We ran r2SCAN+rVV10 on an N atom (in C4H13N2OSi; bonded to 2 C and Si; one of 2 alike) of the adsorbed product of the step O-SiH(NMe2)2* + H2O2 → O-Si(NMe2)2(OH)* + H2O (earlier: SiH(NMe2)3 binds at O-H and loses NMe2 as HNMe2) on silanol-terminated SiO2 (α-cristobalite, (101) face) with 4.9 single ≡Si–OH sites per nm² (surface concentration Γ = 0.61 nm⁻²) (remark: the product may have lower forms) and found that its bond length N-C is 1.45 Å, its bond length N-Si is 1.69 Å and its height above the adsorbate-free surface's top heavy atom is 2.6 Å.

We ran RPBE at r2SCAN's lattice on Ti on Si's site next to interstitial N in 4H-SiC (P63mc) (4H polytype, charge 0, Cs symmetry) and found that its bond length N-C (at the defect) is 1.352 Å.

We ran r2SCAN+rVV10 on an N atom (bonded to 2 C and Si, and to Cu of the surface; one of 2 alike) of intact adsorbed SiMe2(NMe2)2 on bare Cu(100) (coverage 0.99 per nm²) and found that its bond length N-C is 1.48 Å, its bond length N-Si is 1.78 Å, its bond length N-Cu (to the surface) is 2.25 Å and its height above the adsorbate-free surface's top heavy atom is 2.4 Å.

We ran r2SCAN+rVV10 on an N atom (in C8H24N4Ta; bonded to 2 C and Ta, and to W of the surface; one of 3 alike) of the adsorbed product of the step Ta(NMe2)5 → Ta(NMe2)4* + NMe2* on bare W(110) (coverage 0.88 per nm²) (remark: the product may have lower forms) and found that its bond length N-C is 1.47 Å, its bond length N-Ta is 2.08 Å, its bond length N-W (to the surface) is 2.31 Å and its height above the adsorbate-free surface's top heavy atom is 2.4 Å.

We ran r2SCAN+rVV10 on an N atom (bonded to 2 C and Al, and to Rh of the surface; one of 3 alike) of intact adsorbed Al(NMe2)3 on adsorbate-free Rh (111) facet (surface concentration Γ = 1.01 nm⁻²) and found that its bond length N-C is 1.47 Å, its bond length N-Al is 1.90 Å, its bond length N-Rh (to the surface) is 2.23 Å and its height above the adsorbate-free surface's top heavy atom is 2.4 Å.

We ran r2SCAN+rVV10 on an N atom (in C12H30N4W; bonded to C and W, and to Hf of the surface) of reacted W(NtBu)2(NMe2)2 (turned into C12H31N4OW (with OH from the slab, on Hf and O)) on surface-hydroxylated m-HfO2(-111) (2.3 OH_t and 2.3 OH_br per nm²) (surface concentration Γ = 0.57 nm⁻²) (remark: other products may be lower) and found that its bond length N-C is 1.51 Å, its bond length N-W is 1.89 Å, its bond length N-Hf (to the surface) is 2.38 Å and its height above the adsorbate-free surface's top heavy atom is 0.9 Å.